{"compound": "LiMg2", "space_group": "P-3m1", "method": "DFT-PBEsol", "average volume per atom [A^3/atom]": 21.7}